RaGe$_4$O$_9$ (#33) was studied in derived from HSE06, and from the study of self-trapping (r2SCAN, with the carrier's self-interaction removed), with any spin-orbit correction, where its calculated E$_g$ (incl. any SOC shift) − STH level depth equals 2.29 eV.
Na3HI2 (C2/c) was studied in derived from HSE06, and from the study of self-trapping (r2SCAN+rVV10, with the carrier's self-interaction removed), with any spin-orbit correction, where its calculated E$_g$ (incl. any SOC shift) − STH level depth equals 0.81 eV.
Within derived from HSE06, and from the study of self-trapping (r2SCAN, with the carrier's self-interaction removed), with any spin-orbit correction, barium tetragermanate (#150) is found to have a calculated E$_g$ (incl. any SOC shift) − STH level depth of 2.86 eV.
Within derived from HSE06, and from the study of self-trapping (r2SCAN+rVV10, with the carrier's self-interaction removed), with any spin-orbit correction, Rb8HBr4F3 (R-3m) is found to have a calculated E$_g$ (incl. any SOC shift) − STH level depth of 3.15 eV.
potassium sulfocyanide (#57) was studied in derived from HSE06, and from the study of self-trapping (r2SCAN, with the carrier's self-interaction removed), with any spin-orbit correction, where its calculated E$_g$ (incl. any SOC shift) − STH level depth equals 4.29 eV.
LaTa$_3$O$_9$ (#62) was studied in derived from HSE06, and from the study of self-trapping (r2SCAN, with the carrier's self-interaction removed), with any spin-orbit correction, where its calculated E$_g$ (incl. any SOC shift) − STH level depth equals 2.76 eV.
Within derived from HSE06, and from the study of self-trapping (r2SCAN, with the carrier's self-interaction removed), with any spin-orbit correction, Mg7HfSn7GeF48 (P1) is found to have a calculated E$_g$ (incl. any SOC shift) − STH level depth of 1.46 eV.
K$_8$Zn$_4$Ge$_4$O$_{15}$(O$_2$) (#4) was studied in derived from HSE06, and from the study of self-trapping (r2SCAN, with the carrier's self-interaction removed), with any spin-orbit correction, where its calculated E$_g$ (incl. any SOC shift) − STH level depth equals 1.76 eV.
Nb$_4$O$_9$(O$_2$) (#1) was studied in derived from HSE06, and from the study of self-trapping (r2SCAN, with the carrier's self-interaction removed), with any spin-orbit correction, where its calculated E$_g$ (incl. any SOC shift) − STH level depth equals 1.06 eV.
K$_3$ScBr$_6$ (#15) was studied in derived from HSE06, and from the study of self-trapping (r2SCAN+rVV10, with the carrier's self-interaction removed), with any spin-orbit correction, where its calculated E$_g$ (incl. any SOC shift) − STH level depth equals 2.39 eV.
LaV3O9 (C2221) was studied in derived from HSE06, and from the study of self-trapping (r2SCAN, with the carrier's self-interaction removed), with any spin-orbit correction, where its calculated E$_g$ (incl. any SOC shift) − STH level depth equals 2.81 eV.
Within derived from HSE06, and from the study of self-trapping (r2SCAN, with the carrier's self-interaction removed), with any spin-orbit correction, Cd$_2$Zn$_4$(NH$_2$)$_3$F$_9$ (#4) is found to have a calculated E$_g$ (incl. any SOC shift) − STH level depth of 2.22 eV.
Within derived from HSE06, and from the study of self-trapping (r2SCAN, with the carrier's self-interaction removed), with any spin-orbit correction, CaSn$_3$F$_{12}$ (#2) is found to have a calculated E$_g$ (incl. any SOC shift) − STH level depth of 1.84 eV.
Within derived from HSE06, and from the study of self-trapping (r2SCAN, with the carrier's self-interaction removed), with any spin-orbit correction, YNb3O9 (P21) is found to have a calculated E$_g$ (incl. any SOC shift) − STH level depth of 2.43 eV.
dicesium oxalate (#55) was studied in derived from HSE06, and from the study of self-trapping (r2SCAN+rVV10, with the carrier's self-interaction removed), with any spin-orbit correction, where its calculated E$_g$ (incl. any SOC shift) − STH level depth equals 1.82 eV.
Rb$_{10}$K$_9$In(N$_3$)$_{20}$ (#1) was studied in derived from HSE06, and from the study of self-trapping (r2SCAN+rVV10, with the carrier's self-interaction removed), with any spin-orbit correction, where its calculated E$_g$ (incl. any SOC shift) − STH level depth equals 1.91 eV.